DFT results

## KLiI₂Br₆ [P1, No. 1]
r2SCAN+rVV10 results
nearest neighbours (Li–Br): 2.58 Å
nearest neighbours (I–Br): 2.68 Å
nearest neighbours (K–Br): 3.23 Å

## Ba₂Mg₅Zn₅ [Pmmm, No. 47]
r2SCAN meta-GGA results
nearest neighbours (Zn–Zn): 2.64 Å
nearest neighbours (Mg–Zn): 2.80 Å
nearest neighbours (Ba–Zn): 3.42 Å

## Sr₂Ir₄Ga₃Ge [P4̄m2, No. 115]
r2SCAN meta-GGA results
nearest neighbours (Ir–Ga): 2.50 Å
nearest neighbours (Ir–Ge): 2.50 Å
nearest neighbours (Sr–Ir): 3.25 Å

## HfRh₄In₃ [I4/mmm, No. 139]
r2SCAN meta-GGA results
nearest neighbours (Hf–Rh): 2.77 Å
nearest neighbours (Rh–In): 2.77 Å

## NaGaOSe [Pmc2₁, No. 26]
r2SCAN meta-GGA results
nearest neighbours (Ga–O): 1.84 Å
nearest neighbours (Na–O): 2.37 Å
nearest neighbours (Ga–Se): 2.42 Å

## Ir₃Zn₂₂ [C2/m, No. 12]
r2SCAN meta-GGA results
nearest neighbours (Zn–Zn): 2.49 Å
nearest neighbours (Ir–Zn): 2.52 Å

## NaLiMn2Br6 [R3]
r2SCAN+U+rVV10 results
nearest neighbours (Mn–Br): 2.66 Å
nearest neighbours (Li–Br): 2.70 Å
nearest neighbours (Na–Br): 2.81 Å

## Ca4MgAl3 [Pbcm]
r2SCAN meta-GGA results
nearest neighbours (Al–Al): 2.73 Å
nearest neighbours (Mg–Al): 2.82 Å
nearest neighbours (Ca–Al): 3.15 Å